* hexagonal ZnTiO$_{3}$, (10-11) face, 12.5 Å thick: PBEsol calculated energy band gap 2.8 eV [expt.: bulk ZnTiO3 (R-3): band gap = 3.1 eV]
* Al$_{3}$B$_{5}$N$_{5}$P$_{3}$ (Cm): PET-MAD-S 1.6+D3(BJ) (machine-learned potential) ΔH$_{f}$ -0.7 eV atom⁻¹
* Pd$_{2}$Au$_{6}$Al (C2/m): r²SCAN bulk modulus 156 GPa
* LaCu$_{2}$P$_{2}$ (I4/mmm), (101) face, 11.0 Å thick: LDA work function 5.0 eV
* Ti$_{6}$ZnSn (Pm-3), neutral H interstitial, 32 atoms per supercell, pure elements as reference: r²SCAN formation energy E$_{f}$ -0.6 eV
* Ti$_{2}$NbCN$_{2}$ (I4mm), (110) face, 10.7 Å thick: HSE06 N(E) within ~0.2 eV of E$_{F}$ 0.288 states/eV per atom
* SrIn$_{8}$ (I4/mmm), (100) face, 4.9 Å thick: HSE06 (remark: doubtful) N(E) within ~0.2 eV of E$_{F}$ 0.739 states/eV per atom
* SiO2 (P6322), Be substituting for Si, 1 in 12: r²SCAN total spin magnetic moment of the cell 2 μ_B
* monoclinic SmNbO$_{4}$: HSEsol maximum spin magnetic moment on a single atom 4.899 μ_B
* Gd$_{3}$CuO$_{6}$ (P-1): HSE06 calculated energy band gap 1.9 eV
* NiCu$_{6}$ (C2/m), (001) face, 15.0 Å thick: r²SCAN N(E) within ~0.2 eV of E$_{F}$ 0.397 states/eV per atom
* WMoSSe$_{3}$ (Pmc2$_{1}$), 2D sheet, 2 ML: TASK calculated energy band gap 1.5 eV